| Crystal | Symmetry | System | Method | Computed E_gap [eV] | experimental value |
|---|---|---|---|---|---|
| Pb2Nb2O3(SeO3)4 | C2/c, no. 15 | structure relaxed at the r²SCAN level | HLE17 | 2.81 | Pb2Nb2O3(SeO3)4 (monoclinic): band gap = 3.15 eV |
| BiO(IO3) | Pca21, no. 29 | - | HSE06 | 3.82 | optical gap = 3.17 eV (powder, indirect, hydrothermal 72 h, 52 nm crystallites, diffuse reflectance Tauc plot) |